In₄NAs₃ (Pmm2), on the lattice of In4NP3
functional: DFT-r2SCAN
lowest optical phonon at the zone centre (negative if imaginary): 36.89 cm⁻¹